When PtCuAl2 (P-6m2) is calculated with GGA-PBEsol (remark: without LO-TO splitting), the highest optical phonon frequency at Γ is 342 cm⁻¹.

We ran GGA-PBEsol on CdHg2SnTe4 (I-4) and found that its computed E_g (direct) is 0.999 eV.

We ran r²SCAN on HfTeH2 (R3m) and found that its effective mass of electrons is 0.29 m_e.

When In3AlP2Sb2 (Cmm2) (using the In3AlP2As2 cell parameters) is calculated with GGA-PBEsol, the computed E_g (direct) is 0.521 eV.